First-principles data

Compound	Space group	lab value	Functional	Remark	ΔHf [eV/atom]
HfZrMo2Si2	Pmc21	-	DFT-LDA	doubtful: it includes the strain energy of another functional's geometry	-0.74
Hf3Zr4Ge	Pmm2	-	MACE-MPA-0 (machine-learned potential)	-	-0.12
Sc2GaAlN4	Pmm2, No. 25	-	PET-MAD-S 1.6 (machine-learned potential)	-	-1.48
YSc4InN6	Cm, No. 8	-	DFT-LDA	doubtful: it includes the strain energy of another functional's geometry	-1.83
La11MnNi3Ge6	Cm, No. 8	-	GGA-PBE	-	-0.63
YAlO3	R32, No. 155	YAlO3 (perovskite, Pnma): formation enthalpy = -1813.4 kJ/mol (298 K)	SCAN	-	-3.48
HfTi2MoSi8	Pm	-	rVV10	doubtful: it includes the strain energy of another functional's geometry	-0.31
TaNb2Mn3Co6	P63mc, No. 186	-	GGA-PBE	-	-0.12